formula  symmetry  functional  shortest center-to-vertex distance in the Na coordination polyhedron [Å]  first-shell Na bond distance (max.) [Å]
NaO2Cl  C2/c  DFT (r2SCAN)  2.391  2.498
ordered K0.5Na0.5TlI2  P2/m  DFT (r2SCAN)  3.339  3.354
NaAuBaTeSe  P2  DFT (r2SCAN)  3.034  3.332